First-principles data

## gas-phase reaction BCl2(Me-amd) → BCl(Me-amd) + Cl, Me-amd: N,N'-dimethylacetamidinato
a collision-limit estimate on r2SCAN-D4//PBE0-D3(BJ) results
remark: not checked against measurements
upper-bound log10 k(p→∞) at 200 °C, with k in s⁻¹: -29.4
upper-bound log10 k(p→∞) at 300 °C, with k in s⁻¹: -21.2
upper-bound log10 k(p→∞) at 400 °C, with k in s⁻¹: -15.5

## Rh(111) with its terrace covered by 4.0 Cl per nm², etch step *RhCl + *Cl → RhCl2(g) (the Rh is an adatom, and takes Cl from the terrace), cell area 0.99 nm²
RPBE//r2SCAN+rVV10 results
remark: not checked against measurements; a higher saddle may lie on the way; its electronic state is in doubt; r2SCAN+rVV10's magnetism here may be an artefact; the open-shell product is less sure
maximum energy climb along the path through desorption, from any state to a later one: 2.40 eV

## aqueous cleavage of the Si-N bond of Si(NH2)3-NH2 (a cluster model of silicon nitride) by HO2⁻ (keeping its O-O bond), extra explicit waters: 3, etchant: 1 M, mechanism: associative
ωB97M-V/SMD//B3LYP-D4 results
remark: this method missed its lab check
Gibbs free energy of the product complex relative to the separated reactants at 25 °C: -31.1 kJ/mol

## OH-terminated amorphous SiO2 (4.1 OH nm⁻²), bis(ethylcyclopentadienyl)ruthenium adsorbed on a full inhibitor layer of acetic acid (bound by AcOH + OH* → C2H3O2* + H2O; 3.4 per nm²), 1.45 nm² supercell, gas pressure 10 Pa
transition-state theory on optB88-vdW//r2SCAN+rVV10 results
remark: not checked against measurements; one patch of a glass that a learned potential made; the slab has a lower form; with estimated vibrations
log10(θ) at adsorption-desorption equilibrium for the intact molecule, 250 °C, reactions ignored: -4.2

## gas-phase reaction SnH3(NCO) → SnH3 + NCO
CCSD(T)//PBE0-D3(BJ) results
remark: not checked against measurements
DH_298 (bond dissociation enthalpy): 379.7 kJ/mol

## elementary step SiH2I2* → SiH2I* + I* at the Co/Si-terminated (100) surface of CoSi
optB88-vdW//rev-vdW-DF2 results
remark: the same calculation in rev-vdW-DF2 missed its lab check; it probably has a faster way to split
apparent activation energy relative to the gas-phase reactant: -2.30 eV

## substitutional phosphorus impurity on a host site 2.2 Å below the stepped (211) face of iridium
rev-vdW-DF2 results
remark: this method missed its lab check on pure metals; metastable, as the impurity lies over 1 eV lower away from the site
substitutional impurity formation energy (μ_P set by gaseous PH3 minus 3/2 H2, μ_Ir by bulk solid Ir): 0.37 eV
solute segregation energy (zero at the corresponding site 4.6 Å deep, negative where this site is more stable): -0.70 eV

## Pt(cyclo[CH2CH2CHCHCH2CHCHCH])(CH3)2 adsorbed on Si-terminated PtSi(011) (axes b < a < c)
rev-vdW-DF2 results
minimum adsorbate–surface Pt–Si distance: 2.47 Å
minimum adsorbate–surface C–Si distance: 1.93 Å
d_max(Pt-C) within the adsorbate: 2.38 Å
longest C-C bond length in the adsorbate: 1.55 Å

## added Rb atom in a-InGaZnO4, q = +1, cell-to-cell mean
HSE06 on r2SCAN geometries results
remark: not checked against measurements; a learned potential made the glass; a lower path may be missing
Em (10 Å, from lowest-energy site): 3.69 eV

## aqueous ligand substitution [TeO(OH)5]⁻ + H4SiO4 → [TeO(H3SiO4)(OH)4]⁻ + H2O, ligand, in any protonation state: silicate
PBE0-D3(BJ)/SMD//B3LYP-D4 with no outer waters results
remark: not checked against measurements, and ωB97M-V/SMD's mean absolute error on binding constants is 8.1 log units
decadic logarithm of Keq at 25 °C: 3.1

## [Ge(C2O4)2(H2O)2] (solvent: water), octahedral, singlet, ligand bound by 4 carboxyl O; ligand, in any protonation state: oxalate
ωB97M-V/SMD//B3LYP-D4 with no outer waters results
Ge IAO atomic charge: 1.76 e
mean intrinsic atomic orbital charge per oxalate ligand: -1.18 e
mean IAO fragment charge per aquo ligand: 0.30 e
most positive H atomic charge (IAO): 0.468 e

## pristine anatase TiO2(101), ordered monolayer of the carboxylic acid C12H24O2 (R-COOH → RCOO* + H*, R = undecyl, H* on a surface anion), areal density 2.58 nm⁻², 1-molecule supercell
optB88-vdW on rev-vdW-DF2 geometries results
remark: not checked against measurements
reaction energy per molecule relative to the uncoated surface and gas-phase molecules (negative = favorable): -2.54 eV